Simulation summary

At the DFT-PBEsol level, SrHfV2O8 [C2/m] shows a bulk modulus B of 56 GPa.
According to DFT-PBEsol, rhombohedral Pb8SSe3Te4 [R-3m] has a direction-averaged hole mass mh (harmonic mean) of 0.099 mₑ, a modulus of rigidity (Hill average) of 28.52 GPa, a Hill-averaged Young's modulus of 71.84 GPa, an elastic constant C11 of 86.53 GPa and an elastic constant C12 of 24.77 GPa.